Task: estimate the r²SCAN+rVV10 result for CrSI (Pmmn).
Answer: chromium electric field gradient (V$_{zz}$) -0.86 ×10²¹ V/m², η$_{Q}$(Cr) 0.52, absolute value of eQV_zz/h at the chromium nucleus 3.13 MHz, frequency of the uppermost Cr NQR line 1.63 MHz, sulfur electric field gradient (V$_{zz}$) -1.86 ×10²¹ V/m² and η$_{Q}$(S) 0.58

Task: estimate the HSE06 hybrid DFT result for RbCaCeBr$_{6}$ (P$\bar{3}$1c).
Answer: maximum magnitude of the atomic-sphere moment μ(Ce) 0.99 μ_B

Task: estimate the r²SCAN+U result for Ca2NiTa2O8 (C2/c).
Answer: average Bader charge of Ca 1.58 e, average Bader charge of Ni 1.40 e, average Bader charge of Ta 2.95 e and average Bader charge of O -1.31 e

Q: What does r²SCAN+U give for Ca2CoSbO6 (P21/c)?
A: The mass per unit volume is 5.12 g/cm^3.